{"formula": "α-KH2N", "xc": "HSE06", "computed energy gap [eV]": 3.42}
{"formula": "wurtzite CdS", "sg": "P6_3mc, #186", "case": "(11-20) surface, film 12.4 angstroms in thickness", "xc": "HSE06@PBE", "computed energy gap [eV]": 2.58, "experimental value": "bulk CdS (P63mc): band gap = 2.4 eV (bulk)"}
{"formula": "In2SeS", "sg": "C2/m, #12", "case": "nanosheet, 1-layer slab", "xc": "PBE+D3(BJ)", "computed energy gap [eV]": 1.87}
{"formula": "VWSi4", "sg": "Cmmm, #65", "case": "(010) surface, film 15.6 angstroms in thickness", "xc": "PBE+rVV10L", "computed energy gap [eV]": 0.00}
{"formula": "Ga2NP", "sg": "P3m1, #156", "case": "(11-20) surface, film 5.3 angstroms in thickness", "xc": "r2SCAN", "computed energy gap [eV]": 1.33}
{"formula": "Ga2AlP3", "sg": "P3m1, #156", "xc": "HSE06@PBE", "computed energy gap [eV]": 2.21}
{"formula": "wurtzite AlP", "sg": "P6_3mc, #186", "case": "(10-10) surface, film 16.8 angstroms in thickness", "xc": "HSE06", "computed energy gap [eV]": 2.55, "experimental value": "bulk AlP (zincblende, F-43m): band gap = 2.42 eV (300 K, indirect)"}
{"formula": "AuAl", "sg": "P2_1/m, #11", "case": "(100) surface, film 19.1 angstroms in thickness", "xc": "PBE", "computed energy gap [eV]": 0.00, "experimental value": "bulk AuAl (monoclinic B31, P21/m): band gap = 0 eV (metallic, no gap)"}
{"formula": "Mg2TiSiO6", "sg": "Cm, #8", "xc": "PBEsol0", "computed energy gap [eV]": 4.41}
{"formula": "ThCl4", "sg": "I41/amd", "case": "(110) surface, 17.9 Å film", "xc": "PBEsol", "computed energy gap [eV]": 3.68}
{"formula": "chalcopyrite AgGaSe2", "sg": "I-42d", "case": "(110) surface, 8.4 Å film", "xc": "vdW-DF-C09", "computed energy gap [eV]": 1.44, "experimental value": "bulk AgGaSe2 (chalcopyrite, I-42d): band gap = 1.8 eV (298 K)"}
{"formula": "In3P2As", "sg": "I-4m2", "case": "(100) surface, 6.4 Å film", "xc": "PBE", "computed energy gap [eV]": 0.60}